## La adatom on ThSi<sub>2</sub>-structured LaSi<sub>2</sub>(101) with Si termination, top atoms shifted to the lowest form found in the cut's own cell
DFT (r2SCAN) results
remark: not checked against measurements; its lowest form is La on Si's site plus Si adatom; a lower path may exist; uses lower magnetic states in which it wasn't relaxed; this form of the face wouldn't be stable in equilibrium
Vineyard attempt frequency along [010]: 4.4 THz
magnitude of the imaginary frequency at the saddle point, along [010]: 1.2 THz

## amorphous Ta<sub>2</sub>O<sub>5</sub> with 4.7 OH groups/nm², surface O atom (bonded to 2 Ta, and to Hf of the adsorbate; 2.9 Å below the adsorbate-free surface's top heavy atom) beside intact adsorbed HfCl4, coverage 0.79 per nm²
PBEsol ΔSCF on r2SCAN+rVV10 geometries results
remark: its lab check passed, but had no case like this; one small patch, and a learned potential made the glass; the surface is metastable, as it has a lower form
O 1s core ionization energy (relative to the vacuum level of the surface with no adsorbate, calibrated using one experimental peak): 535.72 eV
O 1s binding energy shift relative to the substrate peak: 0.38 eV

## bare rutile TiO<sub>2</sub>(110), ordered monolayer of the phosphonic acid C11H25O4P (R-PO(OH)2 → RPO3H* + H*, R = 11-hydroxyundecyl, H* on a surface anion), 3.49 molecules per nm², 2 per cell
optB88-vdW on rev-vdW-DF2 geometries results
remark: this kind of calculation missed its lab check; sensitive to the slab's thickness; such changes were mostly too negative; protons moved, so the layer isn't quite the equation's product
change in work function after coating, taken as the vacuum-level step with band bending neglected: -1.62 eV

## indium zinc oxide (amorphous, 1 In per 1 Zn), In atom (bonded to 4 O; to 5 O without the defect; 2.51 Å from the defect) at an O vacancy (charge +2; the missing O was bonded to 4 In; nearest metals In at 1.7 Å, In at 2.5 Å, In at 2.7 Å, In at 2.7 Å and Zn at 3.5 Å)
HSE06 on r2SCAN geometries results
remark: such values missed their lab check, which had only other elements; a learned potential made the glass; the structure isn't a minimum in HSE06; the sign means little, as η is near 1
C_Q (e²qQ/h) of ¹¹⁵In: -171 MHz

## Re at the Σ11 (113)[1-10] symmetric tilt grain boundary of fcc Cu, most stable site, one solute atom per 0.85 nm²
DFT (r2SCAN) results
shortest Re–Cu interatomic distance involving the solute: 2.55 Å
net atomic charge of the Re solute (Bader): 0.02 e
μ<sub>Hirshfeld</sub>(Re solute): 0.00 Bohr magnetons
Voronoi cell volume of the Re solute: 12.5 Å³

## reaction ScCp3* → Sc(cyclo[CCHCHCHCH])Cp2* + H* on Al/Sc-terminated Al3Sc(111) precovered with 3.4 C2H5 per nm², 2.03 nm² cell
rev-vdW-DF2 results
remark: this method missed its lab check on clean surfaces' barriers; the surface itself rearranges; the layer rearranges into a higher form than its reference, and a lower one may exist
ΔΔE_TS (covered − clean, each vs. gas phase): 0.50 eV

## bare m-HfO<sub>2</sub>(-111) surface, surface Hf atom (bonded to 6 O, and to N of the adsorbate; 1.4 Å below the adsorbate-free surface's top heavy atom) beside intact adsorbed trisilylamine, coverage 0.76 per nm²
PBEsol ΔSCF on r2SCAN+rVV10 geometries results
remark: its lab check passed, but had no case like this; at best metastable, as a reacted form is lower; less sure for a transition metal in a compound
Hf 4f7/2 binding energy shift relative to the substrate peak: 0.00 eV

## diamond (carbon), Cu interstitial (Cu<sub>i</sub>), charge -2, 1 unpaired electron, no free-carrier scattering, 1e20 defects/cm³
HSE06 (partly with r2SCAN force constants) + T-matrix and Boltzmann transport results
remark: the same calculation in r2SCAN missed its lab check on dopants that give free carriers; leaves out scattering by the defect's spin or reorientation; from a small supercell, whose images affect the defect strongly
reduction in lattice thermal conductivity at 300 K: 86 %
added lattice thermal resistivity Δ(1/κ<sub>L</sub>) at 300 K: 2.3 m K/kW

## the reactant complex of the gas-phase ligand exchange W(CH3)3Cl3 + Al(CH3)3 → W(CH3)4Cl2 + Al(CH3)2Cl, singlet
PW6B95-D3(BJ)//ωB97X-D3(BJ) results
remark: not checked against measurements
H − H(separated reactants) at 298 K: -41.5 kJ/mol

## amorphous porous organosilicate (SiCOH) with a 2:3 molar ratio of methyl groups to silicon (Si<sub>27</sub>C<sub>18</sub>O<sub>45</sub>H<sub>54</sub> structural model), reaction Si-CH3 + H2S → Si-SH + CH4 of one molecule with one Si-CH3 bond, at one 1.84 Å bond picked as typical, with the attacked Si bonded to O at 1.62, O at 1.62, O at 1.64 and C at 1.84 Å, and the leaving C to H at 1.09, H at 1.09, H at 1.10 and Si at 1.84 Å at angles of 111°, 111° and 111° to the bond, in the product
r2SCAN+rVV10 results
remark: the glass is a bond-switching model
attacked-Si Bader charge: 3.13 e
net atomic charge of the molecule's S from Bader analysis: -0.69 e

## c-diindium trioxide, oxygen–indium divacancy (V<sub>O</sub>–V<sub>In</sub>), on the In site with 6 O neighbours at a mean 2.19 Å, net spin 1 μB at charge 0 and 0 μB at charge -1
DFT (r2SCAN) results
remark: one charge is never the lowest (negative U); this method missed its lab check
(0/1-) thermodynamic transition level above the valence band edge: 0.75 eV
(0/1-) thermodynamic transition level below the conduction band edge: 0.92 eV

## gas-phase dissociation Hf(NMe2)3(OAc)⁻ → Hf(NMe2)2(OAc)⁻ + NMe2
ωB97M-V//ωB97X-D3(BJ) results
remark: not checked against measurements; the ion is at best metastable
ΔE<sub>diss</sub>(0 K): 3.66 eV

## the transition state for diffusion of F into the Si-terminated Mo3Si(110) surface, the most weakly bound atom of an adsorbed layer of 10.3 F atoms/nm² (7 per cell), with the others left on the surface, between its most stable site up to 2.15 Å deep and that 2.15 to 4.3 Å deep
rev-vdW-DF2 results
height h of F above the top atoms of the bare surface: -2.99 Å
shortest F–Si distance: 1.80 Å
shortest F–Mo distance: 2.04 Å
d(F–F) to the nearest other atom of the adlayer: 4.87 Å
Bader charge of the fluorine atom: -0.93 e

## alpha-aluminum(III) oxide [R-3c], Zr–N defect pair (Zr<sub>Al</sub>–N<sub>O</sub>), charge +1, spin 1/2, about C1 symmetry, nucleus: Al with 5 O at 1.86 to 2.00 Å and 1 N at 1.91 Å, 1.91 Å from the atom with the most spin
PBEsol on HSE06 geometries results
²⁷Al quadrupolar coupling constant: -5.25 MHz
site spin magnetisation (Voronoi-cell integration): 0.001 electrons

## single Ne atom on freestanding graphene with one C monovacancy
RPBE-D3(0) on r2SCAN+rVV10 geometries results
remark: r2SCAN+rVV10 missed its lab check on the few such cases measured
physisorption binding energy E<sub>b</sub> (negative for a bound state): -0.033 eV

## bare Mo(110), band of the symmetric stretch of H bonded to Mo and Si (mixed with the antisymmetric stretch of H bonded to Mo and Si; 2 modes per cell) at the reacting site before the step SiH2Cl* → SiH2* + Cl* (earlier: SiH2Cl2 dissociates at its bond to Cl), 1.1 nm² cell
r2SCAN+rVV10 results
remark: such values missed their lab check in r2SCAN+rVV10
intensity-weighted mean harmonic frequency: 1539 1/cm
harmonic frequency ω of the deuterated analog (D for H): 1094 1/cm

## gaseous HfH2, name: hafnium dihydride
B2GP-PLYP-D3(BJ)//ωB97X-D3(BJ) results
remark: this method's mean absolute error is over its lab check's limit; spin-contaminated
adiabatic electron affinity E<sub>ea</sub>: 0.51 eV

## Ge dangling bond back-bonded to three Ge atoms near the SiO<sub>2</sub>/Ge(001) interface, 0.7 Å into the Ge from interface 1, total charge 0, reaction: Ge• + NH3 → Ge-NH2 + H
RPBE + transition-state theory with a kT/h prefactor results
remark: one path at one site in one model; the released atom ends up bonded, not free; the bonds that change differ from those named; the end differs between HSE06 and r2SCAN; not checked against measurements
log10 of the backward rate constant in s⁻¹, including ZPE correction, at 125 °C: 1.8
log10 of the backward rate constant in s⁻¹, including ZPE correction, at 400 °C: 6.6

## C-type yttrium sesquioxide, Zr–F defect pair (Zr<sub>Y</sub>–F<sub>O</sub>), charge -1, spin 1/2, on the Y site with 6 O at a mean 2.28 Å, about C1 symmetry, nucleus: Zr with 5 O at 2.07 to 2.44 Å, part of the defect, 3.94 Å from the atom with the most spin
PBEsol on HSE06 geometries results
remark: hardly checked against measurements for such a metal; the isotropic part is numerically unsure by about 3 MHz; the isotropic part lacks core polarization
a<sub>iso</sub>(⁹¹Zr): 0.77 MHz

## mixed NH<sub>2</sub>/OH/NH-terminated a-Si<sub>2</sub>N<sub>2</sub>O (1.7, 3.4 and 3.4 per nm² respectively), recoil ejection of O from the surface, kick along the outward normal to the O atom, which has 2 O-Si bonds to the surface and lies 2.79 Å below the highest atom, 1.18 nm² cell at 0 K, one trajectory after a recoil of 17.06 eV
r2SCAN molecular dynamics results
remark: a learned potential made the glass
net upward shift of the oxygen atom 3.79 fs into the trajectory: 0.54 Å
net upward shift of the oxygen atom 7.83 fs into the trajectory: 1.07 Å
net upward shift of the oxygen atom 11.72 fs into the trajectory: 1.51 Å
net upward shift of the oxygen atom 17.81 fs into the trajectory: 2.02 Å
net upward shift of the oxygen atom 25.45 fs into the trajectory: 2.54 Å
net upward shift of the oxygen atom 33.88 fs into the trajectory: 3.04 Å

## gas-phase formation of SiHCl<sub>2</sub>SiBr<sub>3</sub> and HBr from SiBr<sub>4</sub> and SiH<sub>2</sub>Cl<sub>2</sub> by silylation
PW6B95-D3(BJ)//ωB97X-D3(BJ) results
remark: not checked against measurements
activation enthalpy at 298 K relative to the separated reactants on the singlet surface: 244.2 kJ/mol

## wurtzite ZnO with Ca on 50% of the cation sites, stress-free, one quasi-random Zn24Ca24O48 cell
r2SCAN+rVV10 results
density (ρ): 4.103 g/cc
effective polar phonon frequency for E ⊥ c: 367 1/cm
effective IR-active phonon frequency for E ∥ c: 264 1/cm

## nickel disilicide [Fm-3m], Nb interstitial (Nb<sub>i</sub>)
DFT (r2SCAN) results
net Bader charge of niobium: 0.72 e
magnetic moment on the Nb atom: 0 Bohr magnetons
defect relaxation volume: 17.7 Å³
d<sub>min</sub>(Nb-Si): 2.50 Å
d<sub>min</sub>(Nb-Ni): 2.80 Å

## a shorted capacitor of polar (Pca21) HfO2 (001) between RuAl(110) electrodes, 8 cation planes thick, CsCl-type RuAl strained to fit the film, abrupt single-domain model, polarization counted from cubic fluorite, polarized from bottom to top, with one O moved from the film's outermost layer into the electrode at the bottom interface, one per 79 Å², neutral cell, planes counted from the interface that the polarization points away from
r2SCAN+rVV10 results
remark: not checked against measurements
cation ⟨q<sub>Bader</sub>⟩ in cation layer 7: 2.65 e
cation ⟨q<sub>Bader</sub>⟩ in cation layer 8: 2.34 e

## gallium mononitride [P6<sub>3</sub>mc], B_Ga at a c-type screw threading dislocation, Burgers vector [0001], line along [0001], lowest core structure found, one defect per 10.4 Å of line
DFT (r2SCAN) results
shortest interatomic distance to B at the core in charge state +2: 1.42 Å
Löwdin atomic charge of B at the dislocation core (defect charge state +2): 0.28 e
lowest-energy site to core center distance (q = +2): 1.3 Å
excess Voronoi volume, in the undecorated dislocation core, of the lowest-energy site for defect charge +2: 9.0 %

## 4H-carborundum [P6<sub>3</sub>mc], Cl–As defect pair (Cl<sub>C</sub>–As<sub>Si</sub>), on the hexagonal site of Si and the quasi-cubic site of C, net spin 1 μB at charge +3 and 0 μB at charge +2
DD-r2SCAN results
remark: the pair isn't bound at some charges; other motions may carry the capture; such barriers missed their lab check, and real ones can be far lower
E<sub>b</sub> (Marcus), electron capture, q = +3: 1.66 eV

## Pca2₁ HfO<sub>2</sub> with 6.25% Sr on cation sites, compensated by vacancies on 3.12% of O sites, (111) film at 0% biaxial strain, one quasi-random Hf30Sr2O62 cell, uniform polarization reversal with oxygen crossing the cation planes, through Pbcm
HSE06 on r2SCAN+rVV10 geometries results
remark: not checked against measurements
switching barrier E<sub>b</sub>: 164.8 meV per formula unit

## AlSc [Pm-3m], unsupported Ø 0.78 nm nanowire with [110] axial orientation, made, 12 atoms per repeat, as Al6Sc6, 300 K, current along the wire, by projection on atomic spheres
DFT (r2SCAN) results
remark: magnetic here, unlike the bulk, perhaps spuriously
fraction of the ballistic conductance carried by undercoordinated atoms: 99.0 %

## reaction Al(dmap)* → Al* + dmap* on Al/Cu-terminated θ-CuAl2(101), dmap: 1-dimethylamino-2-propoxide
harmonic transition-state theory on optB88-vdW//rev-vdW-DF2 results
remark: the same calculation in rev-vdW-DF2 missed its lab check on barriers; the saddle has no imaginary mode on a rigid slab
lg(k<sub>fwd</sub>/s⁻¹) at 200 °C: 2.5
lg(k<sub>fwd</sub>/s⁻¹) at 300 °C: 4.4
lg(k<sub>fwd</sub>/s⁻¹) at 400 °C: 5.7
lg(k<sub>rev</sub>/s⁻¹) at 300 °C, site-normalised, unit coverages: 7.2

## ordered In<sub>0.5</sub>Ga<sub>0.5</sub>As, As primary knock-on atom (PKA), CuAu-ordered zinc blende structure, bonded to 2 Ga and 2 In, 144-atom cell at 0 K, kicked along [1 -0.47 -0.69], 56° from pointing at a bonded neighbour, on a line that passes 1.2 Å from the In atom 4.8 Å ahead, one trajectory after a recoil of 13.1 eV
r2SCAN molecular dynamics results
E<sub>pot</sub>(t = 6.9 fs) − E<sub>pot</sub>(perfect crystal): 0.61 eV
E<sub>pot</sub>(t = 8.88 fs) − E<sub>pot</sub>(perfect crystal): 0.92 eV
E<sub>pot</sub>(t = 12.93 fs) − E<sub>pot</sub>(perfect crystal): 1.62 eV
E<sub>pot</sub>(t = 19.25 fs) − E<sub>pot</sub>(perfect crystal): 2.55 eV
E<sub>pot</sub>(t = 28.09 fs) − E<sub>pot</sub>(perfect crystal): 3.23 eV
E<sub>pot</sub>(t = 39.73 fs) − E<sub>pot</sub>(perfect crystal): 4.38 eV

## zirconium disilicide [Cmcm], vacancy-mediated Al diffusion, on Si's site, paired with a vacancy of Si, axes c < a < b
DFT (r2SCAN) results
Bader charge on Al at the saddle point: 0.73 e
m_Al at the TS: 0 Bohr magnetons
defect relaxation volume in the saddle-point configuration: 0.6 Å³
minimum Al-Si distance at the transition state: 2.60 Å
minimum Al-Zr distance at the transition state: 2.86 Å

## Zn on Si's site near the interface of amorphous SiO2 on amorphous InGaZnO4, 5.3 Å into the amorphous SiO2 from interface 1, at a site bonded to 4 O
hybrid DFT (HSE06) results
remark: one site in one model
total spin magnetization in charge state -1: 1 Bohr magnetons
minimum bond length at the Zn atom (Zn–O bond), charge state -1: 1.830 Å
net atomic charge on the Zn atom from IAO population analysis, charge state -1: 1.59 e
Hirshfeld spin population of the most spin-polarized atom, O, charge state -1: 0.43 Bohr magnetons